r²SCAN+rVV10 with HSE06 band edges run on berndtite (tin disulfide) (P-3m1), aluminum replacing tin (Al_Sn) finished: ZPL energy for electron capture by the 0 charge state = 1.61 eV, Franck–Condon shift for electron capture at charge 0 = 0.64 eV, mean phonon energy ħω for electron capture at q = 0 = 31 meV, lower-bound Huang-Rhys factor for capture of an electron by the defect with charge 0 = 20.9, classical energy barrier to non-radiative electron capture by the defect in charge state 0 = 0.37 eV, luminescence band maximum for radiative capture of an electron by the defect with charge 0 = 0.98 eV
r²SCAN with HSE06 band edges run on Sr3CaHf4O12 (Pm), strontium vacancy (V_Sr), site 1b at 0.5 0.5 0.44, in the growth that favours it most finished: formation energy with the Fermi level at midgap = 0.17 eV